At the r2SCAN+rVV10 level, Al_4 on F-terminated TiN(111), F filling every site of the next N layer (most stable structure located, not reacted with the substrate) (remark: this method missed its lab check; rests on an intact structure that is metastable against reacting with the surface; an idealized termination) shows an E_form per atom (vs. bulk metal) of 1.98 eV, a per-atom atomisation energy of the adsorbed cluster into gas-phase atoms, leaving the clean slab of 1.75 eV and a fragmentation energy into adsorbed clusters of 2 and 2 atoms of 2.35 eV.